First-principles data

Task: estimate the r²SCAN result for the Ag-Au-In compound AgAuIn₂ (space group Amm2).
Answer: R(450 nm) 81 %, R(550 nm) 81 %, R(633 nm) 80 % and R(650 nm) 80 %

Q: What does r²SCAN give for CaNbRh2 (space group P4/mmm)?
A: The CIE 1976 lightness is 77, the a* is -5, the CIELAB b* is -1 and the chroma C* is 5.

Q: What does r²SCAN+rVV10 give for C₁₂H₂₀N₁₀O₆Zn (space group P-1)?
A: The energy above the hull (EAH) is 194 meV/atom, the cohesive energy per atom is 4.55 eV per atom and the density ρ is 1.70 g/cm^3.

Q: What does r²SCAN give for Ni5Pt4 (space group I4/mmm)?
A: The nearest-neighbour spacing d(Ni–Ni) is 2.51 angstrom and the minimum Ni–Pt interatomic distance is 2.62 angstrom.

Task: estimate the r²SCAN result for the Nb-Co compound NbCo₅ (space group F-43m).
Answer: Im ε_inter at ħω = 0.5 eV 133, Im ε_inter at ħω = 0.75 eV 94, Im ε_inter at ħω = 1 eV 61, Im ε_inter at ħω = 1.25 eV 39, Im ε_inter at ħω = 1.5 eV 31 and Im ε_inter at ħω = 2 eV 22

Task: estimate the r²SCAN result for the Mg-Rh-Cu compound Mg₃RhCu₂ (space group P-3m1).
Answer: Im ε_inter at ħω = 0.5 eV 66, Im ε_inter at ħω = 0.75 eV 47, Im ε_inter at ħω = 1 eV 21, Im ε_inter at ħω = 1.25 eV 11, Im ε_inter at ħω = 1.5 eV 9.5 and Im ε_inter at ħω = 2 eV 14

Task: estimate the r²SCAN result for YPdIn4 (space group Cmcm).
Answer: CIE 1976 lightness 85, a* -1, CIELAB b* 2 and chroma C* 3

Q: What does r²SCAN give for NaVTeO₅ (space group P2₁/c)?
A: The Pugh's ratio B/G is 1.59, the longitudinal acoustic velocity is 4.12 km s⁻¹, the shear wave velocity is 2.41 km s⁻¹, the Debye-averaged speed of sound is 2.68 km s⁻¹, the ΘD is 332 K and the minimum phonon thermal conductivity is 0.86 W m-1 K-1.

Q: What does r²SCAN give for the Au-Cu-Ga compound Au₂CuGa (space group Fm-3m)?
A: The minimum Au–Cu interatomic distance is 2.71 angstrom and the minimum Au–Ga interatomic distance is 2.71 angstrom.

Q: What does r²SCAN give for Hf₆C₄P (space group Cmcm)?
A: The average imaginary part of the interband relative permittivity (800–2500 nm) is 28.

Task: estimate the r²SCAN result for the Y-Au-Zn compound Y₂AuZn (space group Pm).
Answer: cell volume per atom 23.5 Å3/atom

Task: estimate the r²SCAN+rVV10 result for francium thallium antimonide (FrTlSb) (space group C2/m).
Answer: nearest-neighbour spacing d(Sb–Sb) 2.87 angstrom, minimum Tl–Sb interatomic distance 3.13 angstrom and minimum Fr–Tl interatomic distance 3.83 angstrom